First-principles data

Q: What does AM05 give for Bi$_{3}$Sc$_{4}$Te in Cmmm (remark: doubtful: it includes the strain energy of another functional's geometry)?
A: The energy of formation is -0.81 eV per atom.

Task: estimate the GGA-PBEsol result for GaBaBO$_{4}$ in Pnma.
Answer: energy of formation -2.52 eV per atom

Task: estimate the PET-MAD-S 1.6 (machine-learned potential) result for Pd$_{2}$SrSi$_{2}$ in P4/nmm.
Answer: energy of formation -0.75 eV per atom

Task: estimate the GGA-PBEsol result for V$_{2}$Zr$_{2}$Si$_{3}$ in C2/m.
Answer: energy of formation -0.58 eV per atom